Computed values

According to PET-OMat-S (machine-learned potential), Sr2Pd4As3 (I-4m2) (-0.5% biaxial strain in the (001) plane) has an elastic strain energy of 0.352 meV atom⁻¹ and a mean biaxial stress (tension positive) of -0.453 GPa.
According to PET-OMAD-S (machine-learned potential), NaAgBaFeV2O8 (P3m1) (+2% biaxial strain in the (0001) plane, other dimensions held) has an elastic strain energy of 7.656 meV atom⁻¹ and a mean biaxial stress (tension positive) of 4.608 GPa.
At the HSE06+D3(BJ) level, STaTe3Zr (P3m1, #156) (-1.5% equibiaxial strain in (0001)) (remark: doubtful) shows an elastic strain energy of 4.781 meV atom⁻¹.